First-principles data

crystal & space group & functional & remark & result & experimental value \\
\hline
tetragonal RbScCl$_2$F$_2$ & #123 & r²SCAN & - & formation enthalpy -3.21 eV per atom & - \\
orthorhombic Ra-Au compound Ra$_3$Au & #71 & isotropic Eliashberg theory in PBEsol & - & isotropic Eliashberg T$_c$ 0.0 K & - \\
rhombohedral CNI & #160 & r²SCAN+rVV10 & - & formation enthalpy 0.59 eV per atom & formation enthalpy = 166.2 kJ/mol (298 K) \\
trigonal Mg-Ir-Pt-Zn compound Mg$_2$IrPt$_2$Zn & #156 & r²SCAN & - & computed band gap E$_g$ 0.00 eV & - \\
ScCo & Pm-3m & r²SCAN & - & ρ 5.58 g/cm3; energy relative to the most stable decomposition products -78 meV/atom; E$_{coh}$ 4.67 eV per atom; total density of states (TDOS) at E$_F$ 0.29 per eV per atom & - \\
KOsCuP2 & I-4m2 & r²SCAN & - & volume 20.1 Å³/atom & - \\
monoclinic lithium stannate & #15 & evGW0 from r²SCAN & - & E$_g$^dir (evGW₀) 5.73 eV & - \\
trigonal lithium gallium fluoride LiGaF$_3$ & #162 & r²SCAN & - & volume 13.3 Å³/atom & - \\
trigonal sodium strontium gallium hydride NaSrGaH$_6$ & #163 & r²SCAN+rVV10 & - & ρ 2.66 g/cm3; E$_{coh}$ 2.43 eV per atom & - \\
rhombohedral rubidium calcium chloride & #167 & r²SCAN & - & formation enthalpy -2.58 eV per atom & - \\
orthorhombic thallium platinum bromide Tl$_2$PtBr$_4$ & #65 & rev-vdW-DF2 & - & formation enthalpy -0.52 eV per atom & - \\
BiTaO4 & Pnna & r²SCAN & - & magnetization M 0.00 Bohr magnetons per atom & - \\
monoclinic Sr$_2$P$_2$S$_6$ & #14 & HSE & - & computed smallest direct band-gap energy E$_g$,dir 4.25 eV & - \\
elpasolite Cs$_2$KVF$_6$ & - & GGA-PBEsol & - & constant-volume pressure rise per kelvin at room temperature from DFT-PBEsol 3.40 MPa/K; adiabatic temperature rise per unit pressure at room temperature (PBEsol) 13.2 K/GPa & - \\
tetragonal Sr-Al compound SrAl$_4$ & #139 & r²SCAN & - & spectral bandwidth of optical hyperbolicity 0.27 eV; chroma √(a*² + b*²) 5; CIELAB L* 82; a* (redness/greenness) 1; CIELAB yellow-blue coordinate b* -5; minimum plasma frequency over polarization directions 2.45 eV & - \\
monoclinic zirconium tantalum telluride ZrTaTe$_6$ & #6 & r²SCAN+rVV10, from the Fermi surface & - & mean plasma energy ħω_p 4.16 eV & - \\
hexagonal Ba$_2$CaI$_3$Br$_3$ & #189 & r²SCAN, of the electrons alone, at long wavelengths & - & linear birefringence 0.019; index of refraction (n) 2.012 & - \\
orthorhombic rubidium sodium magnesium fluoride RbNaMg$_2$F$_6$ & #25 & r²SCAN & - & electronic contribution to the dielectric constant 2.01; lowest optic-mode frequency ω$_{opt}$,min 54 1/cm; maximum zone-center phonon frequency with LO-TO splitting 604 1/cm; dielectric factor 1/ε∞ − 1/ε0 in the Fröhlich coupling 0.421 & - \\
cubic LiSr$_4$B$_3$N$_6$ & #229 & r²SCAN & - & computed Kane energy E$_P$ of the lowest direct interband transition 0.00 eV & - \\
cubic titanium ruthenium carbide TiRu$_3$C & #221 & r²SCAN & - & magnetization M 0.00 Bohr magnetons per atom & - \\
RhIrGa2 & Fm-3m & GGA-PBEsol & - & ρ 13.26 g/cm3; total density of states (TDOS) at E$_F$ 0.41 per eV per atom & - \\
monoclinic Mg$_2$Te$_3$O$_8$ & #15 & HSE & without LO-TO splitting & highest phonon wavenumber at q = 0 (without LO–TO splitting) 804 1/cm & - \\
tetragonal silver copper sulfide AgCu$_5$S$_4$ & #81 & r²SCAN & - & formation enthalpy -0.22 eV per atom & - \\
B28 N28 Zn1 & No. 150 & HSE & - & computed smallest direct band-gap energy E$_g$,dir 4.59 eV & - \\